Task: estimate the LAK on r2SCAN geometries result for ZnO (P63mc) with Ti on 6.25% of the Zn sites (2.6×10²¹ cm⁻³) (periodic array of neutral dopants, at the undoped r2SCAN lattice, site symmetry m, no spin-orbit coupling) (remark: not checked against measurements; another form is close in energy, and other methods may prefer it).
Answer: proportion of the CBM wavefunction residing on Ti 2.0 % and minority-minus-majority spin splitting of the conduction band minimum (CBM) 0.023 eV

Q: What does LAK on r2SCAN geometries give for InP (F-43m) with Ti on 3.12% of the In sites (6.1×10²⁰ cm⁻³) (periodic array of neutral dopants, at the undoped r2SCAN+rVV10 lattice, site symmetry -42m, no spin-orbit coupling) (remark: not checked against measurements; another form is close in energy, and other methods may prefer it)?
A: The proportion of the CBM wavefunction residing on Ti is 0.4 % and the minority-minus-majority spin splitting of the conduction band minimum (CBM) is 0.004 eV.